| Compound | Space group | System | Theory | Result |
|---|---|---|---|---|
| ordered Mg₀.₅Zn₀.₅S₀.₅Se₀.₅ | Cm, monoclinic | Cu-on-Zn substitution (CuZn) (next to 1 S and 3 Se), 1 out of 8 | r2SCAN meta-GGA | lattice constant a 14.88 Å; lattice parameter b 3.997 Å; c-axis lattice parameter 6.920 Å; ⟨d_NN⟩ (dopant site, 4-fold coordination) 2.404 Å; relative variation of the volume per atom -0.513 % |
| KSrBrI2 | Cmcm | neutral I vacancy, 30-atom cell | HSE06 hybrid DFT | calculated largest E_g near the Fermi energy 3.215 eV; calculated highest occupied to lowest unoccupied eigenvalue gap 0.840 eV; net spin magnetic moment per cell 1 μ_B; maximum site-projected spin moment 0.041 μ_B |